Simulation summary

We ran r²SCAN on Cr_i at the core of the vacancy-type Frank partial dislocation in Si (silicon) [#227] (Burgers vector 1/3⟨111⟩, line along ⟨110⟩, fault plane (111), core structure: 5/7 ring, with every atom fourfold, one defect per 15.4 Å of line) (remark: not checked against measurements) and found that its core-site defect level (+1/0) above bulk E_v is 0.33 eV and its charge transition level ε(+1/0) in the bulk, relative to the VBM is 0.71 eV.

We ran HSE on the nitrogen–titanium complex (N_O–Ti_Mg) in MgO (magnesium oxide) (charge +2, spin 1/2, about C2v symmetry, nucleus: O with 6 Mg at 2.09 to 2.16 Å, 2.91 Å from the atom with the most spin, mean of 2 alike) and found that its isotropic hyperfine interaction with the oxygen-17 nucleus is -10.5 MHz, its anisotropic part b of the ¹⁷O hyperfine interaction (A∥ = a_iso + 2b) is -9.40 MHz, its electric quadrupole interaction constant eQV_zz/h of O-17 is -1.03 MHz, its EFG asymmetry parameter η is 0.25, its integrated spin magnetization in the atom's Voronoi volume is 0.054 electrons and its local s-channel spin population (PAW-sphere projection) is 0.002 electrons.

We ran r2SCAN on HSE06 geometries on the tungsten–vacancy complex (W_Hf–V_O) in monoclinic hafnium oxide (charge -1, spin 3/2, on the O site with 3 Hf at a mean 2.08 Å, about C1 symmetry, nucleus: O with 2 Hf at 2.03 to 2.13 Å and 1 W at 2.07 Å, 2.07 Å from the atom with the most spin) (remark: in a test radical the isotropic part was over 25% off the all-electron value) and found that its isotropic hyperfine interaction with the oxygen-17 nucleus is -3.54 MHz and its anisotropic part b of the ¹⁷O hyperfine interaction (A∥ = a_iso + 2b) is 2.00 MHz.

We ran r2SCAN-D4//ωB97X-D3(BJ) on the gas-phase protolysis Ru(C2H5)Cp(CO)2 + CH3OH → Ru(CH3O)Cp(CO)2 + C2H6 (remark: the same calculation in ωB97M-V missed its lab check on activation energies; part of the path wasn't followed, so the barrier may be higher) and found that its singlet TS enthalpy at 298 K with respect to the isolated reactants (step 1 of 2) is 143.2 kJ mol⁻¹.

When Mg in the Σ11 (113) symmetric grain boundary with a [1-10] tilt axis in bcc Mo (taking the place of molybdenum atoms, 1.01 solute atoms per square nanometre) is calculated with LAK + Landauer transport (remark: the same calculation in r2SCAN missed its lab check on pure metals' clean boundaries; may not be converged; the boundary changed form in its last relaxation), the ΔRA relative to the clean boundary is 0.024 fΩ m², the RA product is 0.934 fΩ m², the 1 − T̄ (T̄ = mean electron transmission probability) is 52.3 % and the Landauer conductance per unit area is 0.5601 ×10¹⁵ S/m².

We ran r2SCAN-D4/SMD//B3LYP-D4 on hydrolysis of the Si–Si bond in the SiGe cluster model SiF3-Si(SiH3)(GeH3)2 in aqueous solution (neat H₂O, associative path, 3 added explicit H₂O) (remark: this method missed its lab check) and found that its effective activation Gibbs energy at 25 °C (maximum rise above the lowest preceding minimum, reactants included) is 66.4 kJ mol⁻¹ and its log10 of the Eyring rate constant per bond (s⁻¹) in pure water at 25 °C is 1.2.

We ran r²SCAN on the magnesium–vacancy complex (Mg_Si–V_C) in 4H-silicon carbide (4H polytype, charge state -2, point group Cs) and found that its average distance between the defect Mg atom and 3 neighboring C atoms is 2.120 Å and its total spin moment m_spin is 0 Bohr magnetons.

When NiCp(NO) adsorbed on Al-terminated NiAl(100) is calculated with RPBE//rev-vdW-DF2 (remark: the same calculation in rev-vdW-DF2 missed its lab check; an adsorbate's ring lies on the surface, and has nearly left its metal), the surface binding energy of the adsorbate, E_b (negative if bound) is -2.11 eV and the ΔE_f (vs. Ni(s), CH4(g), NH3(g), H2O(g), H2(g)) is 7.48 eV.

We ran PBEsol at r2SCAN's lattice on C on O's site next to Hf on Al's site in α-Al2O3 [R-3c] (charge 0, C1 symmetry, local vibrational mode: the only one) (remark: its lab check passed, but had no case like this) and found that its harmonic vibrational frequency is 934 1/cm.

When the lanthanum–hydrogen complex (La_Zr–H_i) in zircon-type ZrSiO4 (charge +2, spin 1, about C1 symmetry, nucleus: O with 1 Si at 1.66 Å and 2 Zr at 2.23 to 2.31 Å, 7.93 Å from the atom with the most spin) is calculated with HSE (remark: the defect's images may have set the spin's place), the p-orbital spin population in the atom's PAW sphere is 0.346 electrons.

We ran PBE0-D3(BJ) on r2SCAN+rVV10 geometries on the reaction Si-O + H2 → Si-H + H-O of one molecule with one Si-O bond in BSG oxide with a 4:15 B-to-Si atomic ratio (simulation cell Si30B8O72) (one representative site, d(Si–O) = 1.63 Å, ∠Si–O–Si = 126°, attacked Si bound to 4 O, leaving O to 2 Si) (remark: the glass is a bond-switching model) and found that its calculated E_g (Γ point, unreacted cell without the molecule) is 8.24 eV, its calculated Γ-point band gap of the supercell in the pre-reaction complex is 8.31 eV, its calculated zone-center band gap of the transition-state supercell is 7.27 eV and its calculated Γ-point electronic gap of the cell in the reaction's final state is 7.99 eV.

When Al(C2H5)Cl adspecies on the Al termination of Ni2Al3(10-11) is calculated with r2SCAN+rVV10//rev-vdW-DF2 (remark: the same calculation in rev-vdW-DF2 missed its lab check), the ΔE_form (ref. Al(s), CH4(g), HCl(g), H2(g)) is -0.88 eV.